DFT results

1. tetragonal CrAu8 [I4/mmm, tetragonal], palladium dopant on a gold site (Pd_Au) (next to 10 Au and 2 Cr), 1 in every 24 substituted: r2SCAN+rVV10 average DOS within approximately ±0.4 eV of the Fermi level 0.335 states/eV per atom, DOS spin polarization near EF 10.61 %, largest single-site spin moment (m_max) 3.981 Bohr magnetons
2. rhombohedral Al4Hf2ZrC6 [R-3m, rhombohedral]: r²SCAN average DOS within approximately ±0.4 eV of the Fermi level 0.119 states/eV per atom
3. wurtzite-stannite CCdTS, zinc dopant on a cadmium site (Zn_Cd), 1 in every 4 substituted: PBE0 calculated energy of the lowest unoccupied state relative to the highest occupied state 1.968 eV
4. rhombohedral Pd3NiGa4 [R3, rhombohedral], gold dopant on a nickel site (Au_Ni), 1 in every 4 substituted: AM05 average DOS within approximately ±0.4 eV of the Fermi level 0.267 states/eV per atom